Q: What does learned potential, on a structure that it relaxed and DFT didn't give for the Nd2Ni2Ga(001) surface in No. 71?
A: The H adsorption energy from a machine-learned potential (structure relaxed with the same potential) is -0.45 eV, the energy of adsorption of CH3 from a machine-learning force field (MLFF) at the MLFF-relaxed geometry is 0.13 eV and the hydrogen adsorption energy minus CH3 adsorption energy, relaxed and evaluated with a machine-learning interatomic potential is -0.58 eV.

Task: estimate the PET-MAD, on a structure that it relaxed and DFT didn't result for the (110) surface of Au2TlP2 in Cmcm.
Answer: H adsorption energy from a machine-learned potential (structure relaxed with the same potential) -0.24 eV, S adsorption energy from a machine-learned potential (structure relaxed with the same potential) -0.55 eV and hydrogen adsorption energy minus sulfur adsorption energy with structures relaxed and evaluated by a machine-learning potential 0.31 eV

Task: estimate the learned potential, on a structure that it relaxed and DFT didn't result for the (001) surface of LaCoBN in P4/nmm.
Answer: H adsorption energy from a machine-learned potential (structure relaxed with the same potential) 0.41 eV, energy of adsorption of CH3 from a machine-learning force field (MLFF) at the MLFF-relaxed geometry 1.21 eV and hydrogen adsorption energy minus CH3 adsorption energy, relaxed and evaluated with a machine-learning interatomic potential -0.80 eV

Task: estimate the learned potential, on a structure that it relaxed and DFT didn't result for the TiTeS(0001) surface in No. 156.
Answer: H adsorption energy from a machine-learned potential (structure relaxed with the same potential) 0.52 eV, S adsorption energy from a machine-learned potential (structure relaxed with the same potential) 1.25 eV and hydrogen adsorption energy minus sulfur adsorption energy with structures relaxed and evaluated by a machine-learning potential -0.73 eV

Task: estimate the PET-MAD, on a structure that it relaxed and DFT didn't result for the Rh3Te8(001) surface in No. 10.
Answer: H adsorption energy from a machine-learned potential (structure relaxed with the same potential) 0.32 eV, energy of adsorption of CO from a machine-learning force field (MLFF) at the MLFF-relaxed geometry -0.04 eV and hydrogen adsorption energy minus CO adsorption energy, relaxed and evaluated with a machine-learning interatomic potential 0.36 eV

Q: What does PET-MAD, on a structure that it relaxed and DFT didn't give for the NbP2(20-1) surface in No. 12?
A: The H adsorption energy from a machine-learned potential (structure relaxed with the same potential) is -0.49 eV.

Task: estimate the PET-MAD, on a structure that it relaxed and DFT didn't result for the Pd6SiTe2(10-10) surface in No. 189.
Answer: H adsorption energy from a machine-learned potential (structure relaxed with the same potential) -0.21 eV, S adsorption energy from a machine-learned potential (structure relaxed with the same potential) -0.74 eV and hydrogen adsorption energy minus sulfur adsorption energy with structures relaxed and evaluated by a machine-learning potential 0.54 eV

Q: What does learned potential, on a structure that it relaxed and DFT didn't give for the Nd2Cu2Cd(201) surface in No. 127?
A: The H adsorption energy from a machine-learned potential (structure relaxed with the same potential) is -0.71 eV, the energy of adsorption of CH3 from a machine-learning force field (MLFF) at the MLFF-relaxed geometry is 0.14 eV and the hydrogen adsorption energy minus CH3 adsorption energy, relaxed and evaluated with a machine-learning interatomic potential is -0.86 eV.

Task: estimate the learned potential, on a structure that it relaxed and DFT didn't result for the RhIrAs(210) surface in No. 216.
Answer: H adsorption energy from a machine-learned potential (structure relaxed with the same potential) -0.76 eV, energy of adsorption of CH3 from a machine-learning force field (MLFF) at the MLFF-relaxed geometry 0.10 eV and hydrogen adsorption energy minus CH3 adsorption energy, relaxed and evaluated with a machine-learning interatomic potential -0.85 eV

Task: estimate the learned potential, on a structure that it relaxed and DFT didn't result for the (001) surface of HfGeTe in P4/nmm.
Answer: H adsorption energy from a machine-learned potential (structure relaxed with the same potential) 0.81 eV, energy of adsorption of OH from a machine-learning force field (MLFF) at the MLFF-relaxed geometry 0.88 eV and hydrogen adsorption energy minus OH adsorption energy, relaxed and evaluated with a machine-learning interatomic potential -0.08 eV

Q: What does PET-MAD, on a structure that it relaxed and DFT didn't give for the Ba5Pd4As4(010) surface in No. 71?
A: The H adsorption energy from a machine-learned potential (structure relaxed with the same potential) is 0.29 eV, the N adsorption energy from a machine-learned potential (structure relaxed with the same potential) is 0.67 eV and the O adsorption energy from a machine-learned potential (structure relaxed with the same potential) is -0.28 eV.

Task: estimate the PET-MAD, on a structure that it relaxed and DFT didn't result for the La3Cu4Ge4(114) surface in No. 71.
Answer: H adsorption energy from a machine-learned potential (structure relaxed with the same potential) -0.91 eV